DFT results

1. uncovered (110) face of molybdenum, Ti atom (bonded to 4 Cl, and to 2 Mo of the surface) of intact adsorbed TiCl4, areal coverage of 0.89 per square nanometer: r2SCAN+rVV10 (remark: partly dissociated, with a bond stretched by over 18%; at best metastable, as a reacted form is lower) shortest bond length Ti-Cl 2.38 Å, longest bond length Ti-Cl 2.60 Å, bond length Ti-Mo (to the surface) 2.56 Å, height above the adsorbate-free surface's top heavy atom 2.1 Å
2. gas-phase dissociation CF2=CH → CF2 + CH, parent molecule: 2,2-difluorovinyl radical: ωB97M-V//ωB97X-D3(BJ) (remark: not checked against measurements) bond dissociation energy at 0 K 4.81 eV
3. Si(001)-(2×1) surface terminated with hydrogen except at the reaction site, band of the scissor of GeH2 bonded to two Si (one mode per cell) at the reacting site before the step Cl* + H* → HCl(g) (with both atoms from the first of two neighbouring top atoms that aren't dimerised (SiH-Cl and GeH-H); each site atom also has an outer H), simulation cell of 2.4 nm²: DFT-PBEsol (remark: not checked against measurements; rough, from few k-points) infrared intensity (per cell, summed over both in-plane directions) 2.8 km/mol
4. clean (0001) facet of Ru, butyltrihydroxysilane adsorbed, supercell area of 1.01 nm²: r2SCAN+rVV10 change in the cell's dipole moment on adsorption (positive if its positive end points outward) 0.65 e Å, change in work function on adsorption -1.17 eV, zero-point correction to the adsorption energy 0.01 eV, harmonic entropy of adsorption (250 °C, 1 bar) -211 J/(mol K)
5. gas-phase ion-pair formation e⁻ + pyrrolidine → NC4H8⁺ (rearranged) + H⁻ + e⁻: r2SCAN-D4//ωB97X-D3(BJ) (remark: not checked against measurements) thermochemical threshold energy at 0 K 8.30 eV
6. amorphous multicomponent oxide with In, Ga and Zn cations in a mole ratio of 4:1:1, Zn atom (bonded to 4 O and 1 H; to 4 O without the defect; 2.01 Å from the defect) at interstitial H (charge -1; as H on metal; nearest metals In at 1.9 Å, Zn at 2.0 Å, In at 2.0 Å, Ga at 3.2 Å and In at 3.5 Å): DFT-r2SCAN (remark: such values missed their lab check; a learned potential made the glass; usually not the lowest form at this charge) quadrupole coupling C_Q of ⁶⁷Zn -16.3 MHz, field-gradient asymmetry η 0.57
7. ZrSi (zirconium monosilicide) (Cmcm, no. 63), V_Zr center: DFT-PBEsol (remark: the same calculation in r2SCAN missed its lab check on diffusion in compounds; a lower path may exist) migration barrier (along a) 3.37 eV, activation energy of diffusion, formation plus migration (along a, stoichiometric crystal at 300 °C) 5.81 eV, migration barrier (along b) 4.82 eV, activation energy of diffusion, formation plus migration (along b, stoichiometric crystal at 300 °C) 7.26 eV, migration barrier (along c) 3.37 eV, activation energy of diffusion, formation plus migration (along c, stoichiometric crystal at 300 °C) 5.81 eV
8. amorphous InGaZnO4 quenched at 3 K/ps, In atom (bonded to 6 O; 3.51 Å from the defect) at an O vacancy holding two H (charge 0; as two H on metals; the missing O was bonded to 2 In and 1 Ga; nearest metals Ga at 1.9 Å, In at 2.0 Å, In at 2.5 Å, Zn at 3.1 Å and Ga at 3.4 Å): HSE06 on r2SCAN geometries (remark: such values missed their lab check, which had only other elements; a learned potential made the glass) quadrupole coupling C_Q of ¹¹⁵In 206 MHz
9. gaseous PFCl2, name: dichlorofluorophosphine: B2GP-PLYP-D3(BJ)//ωB97X-D3(BJ) vertical ionization energy 10.77 eV
10. Cu(111) without adsorbates, one impact of a neutral 25 eV H atom, incident along the normal, on a line that passes 0.71 Å from Cu at the top and 1.90 Å from Cu at the top, slab at 0 K: r2SCAN molecular dynamics (remark: not checked against measurements; the total energy wasn't well conserved; the error in the total energy is over a tenth of the energy lost; the slab is thin for this impact; one trajectory, not a mean; leaves out the loss to the electrons, which may be larger) kinetic energy of the transmitted H 22.83 eV, share of its energy that the transmitted H keeps 91.3 %
11. BPSG (Si28B6P4O75 model, Si:B:P = 14:3:2), reaction Si-O + NH3 → Si-NH2 + H-O of one molecule with one Si-O bond, attack at the Si of one SiO4 unit, 1.64 Å bond taken as typical, leaving O shared by 2 Si with a bridging angle of 128°: rev-vdW-DF2 on r2SCAN+rVV10 geometries (remark: the same calculation in r2SCAN+rVV10 missed its lab check on reaction energies; the glass is a bond-switching model) reaction energy (from the free gas and the empty glass, negative if favourable) 0.78 eV
12. gaseous CH2F, name: fluoromethyl radical: B2GP-PLYP-D3(BJ)//ωB97X-D3(BJ) adiabatic ionization energy 9.02 eV, adiabatic electron affinity 0.09 eV
13. 4H-SiC(0001) that is otherwise covered with H, reaction SiH2Cl2(g) → SiH2Cl* + Cl* (dissociative adsorption) at two neighbouring top atoms (bare Si and bare Si), surface supercell of 0.98 nm²: RPBE//r2SCAN+rVV10 (remark: r2SCAN+rVV10 missed its lab check on barriers; a spin crossing wasn't calculated; its electronic state is in doubt) activation barrier (from the adsorbed state) 0.18 eV, transition-state energy (relative to the separated reactants) 0.36 eV, reverse barrier 2.35 eV, overall barrier (largest rise from any state to a later one) 0.36 eV
14. amorphous Si3N4 with 4.3 NH2 and 4.3 NH per nm², reaction [C4H7O2]* + MoO2Cl2 → Cl* + [C4H7O2]MoO2Cl at a full inhibitor layer of butanoic acid (bound by nPrCOOH + NH2* → C4H7O2* + NH3; 4.3 per nm²), less one molecule per cell,, 1.16 nm² cell, gas at 10 Pa: transition-state theory on ωB97M-V//r2SCAN+rVV10 (remark: not checked against measurements; an unconfirmed saddle; its edge-sharing tetrahedra may be unusually reactive; one patch of a glass that a learned potential made; the slab has a lower form; with estimated vibrations) log10 of the rate constant of the reaction from the adsorbed state in s⁻¹ (400 °C) 0.3
15. amorphous multicomponent oxide with In, Ga and Zn cations in a mole ratio of 3:1:1, O atom (bonded to 3 In and 1 Ga; 2.81 Å from the defect) at an O vacancy (charge 0; the missing O was bonded to 3 In and 1 Ga; nearest metals In at 2.1 Å, In at 2.1 Å, Ga at 2.2 Å, In at 2.4 Å and In at 2.6 Å): DFT-r2SCAN (remark: not checked against measurements; a learned potential made the glass; it may ionize in a larger cell; with the core hole its sign may differ) initial-state O 1s binding-energy shift (relative to its element's mean in the defect-free film) 0.60 eV, initial-state O 1s binding-energy shift (relative to the same atom without the defect) -0.18 eV
16. N(Al)3 dangling-bond defect near the Al0.25Ga0.75N(0001)/Al2O3 interface, 1.1 Å into the Al0.25Ga0.75N from interface 2, the N face, (000-1), of Al0.25Ga0.75N against Al2O3, total charge +1, reaction: among the atoms of N-H + H on an anion, a step that breaks N-H, Al-O and O-H and forms N-H and O-H: DFT-r2SCAN (remark: one path at one site in one model; not checked against measurements) energy of the initial state relative to the neutral dangling bond alone, H2 in the gas and a hole at the valence edge of Al0.25Ga0.75N -4.38 eV, energy of the final state relative to the neutral dangling bond alone, H2 in the gas and a hole at the valence edge of Al0.25Ga0.75N -3.45 eV